Compound, Method, d_min (film–substrate) [Å], Potential step due to the interface dipole [eV]
P63/mmc Be(0001) on I41/amd ZrSiO4(100), r²SCAN+rVV10, 1.62, 1.34